Simulation summary

DFT (LDA) gives GeLaSeY in R3m a volume of 25.6 Å^3/atom. PET-OMAD-S (machine-learned potential) predicts that As<sub>4</sub>BeCdSi<sub>2</sub> in I-4 has a volume of 21.2 Å^3/atom. DFT-PBEsol predicts that FePtNi in I4mm (+2.4% biaxial strain in the (110) plane) has a volume of 12.7 Å^3/atom. DFT-PBEsol predicts that Sn5Ge2Si3 in Imm2 (-0.8% biaxial strain in the (100) plane) has a volume of 27.2 Å^3/atom.